Calculated properties

crystal; system; functional; remark; solute segregation energy, referenced to a substitutional site in bulk Cu (negative values favour segregation) [eV]
Mn solute at the Σ9(114)[1-10] STGB in fcc Cu; on the Cu site under the strongest compression, 1 solute/1.08 nm²; r2SCAN meta-GGA; this method missed its lab check; 0.09